formula  case  theory  remark  O 1s BE shift (initial state only) vs. mean O BE of the defect-free film [eV]  initial-state oxygen 1s core-electron binding energy minus that of the same atom without the defect [eV]
amorphous InGaZnO4  O atom (bonded to 1 In and 3 Ga; 2.99 Å from the defect) at an O vacancy (charge +2; the missing O was bonded to 1 In, 2 Ga and 1 Zn; nearest metals Ga at 2.2 Å, Ga at 2.2 Å, In at 2.3 Å, Zn at 2.7 Å and In at 3.3 Å)  DFT (r2SCAN)  not checked against measurements; a learned potential made the glass; without the cell's charged background, about 0.2 eV higher per unit of positive charge; with the core hole its sign may differ  0.16  0.42